First-principles data

Within r2SCAN meta-GGA, NaGaTe2 (R3m) is found to have a crystal density of 4.50 g/cm^3, an atomization energy per atom of 2.65 eV per atom and a density of states at the Fermi energy of 0.192 per eV per atom.
CaPtH3 (Pm-3m) was studied in DFT (PBE), where its crystal density equals 7.56 g/cm^3, its formation energy ΔE_cp relative to the most competing phases equals -15 meV per atom, its atomization energy per atom equals 3.39 eV per atom and its density of states at the Fermi energy equals 0.14 per eV per atom.
Within r2SCAN meta-GGA, MgPd5Al3Si (R3m) is found to have a crystal density of 7.71 g/cm^3, an atomization energy per atom of 4.53 eV per atom and a density of states at the Fermi energy of 0.298 per eV per atom.
Within r2SCAN meta-GGA, BaTeF6 (Fdd2) is found to have a crystal density of 4.88 g/cm^3, a formation energy ΔE_cp relative to the most competing phases of -1 meV per atom and an atomization energy per atom of 4.22 eV per atom.